First-principles data

crystal & symmetry & case & functional & result \\
\hline
FeCo$_2$Ni & Cmmm & biaxial ε$_∥$ = -1%, (001) plane & EAM (force field) & E$_{strained}$ − E$_{unstrained}$ 1.944 meV/atom; mean in-plane normal stress in the tension-positive convention -3.063 GPa \\
SnGeSi$_5$C$_5$ & Cm & biaxial ε$_∥$ = -1%, (001) plane & vdW-DF-cx & calculated E$_{gap}$ 0.0 eV \\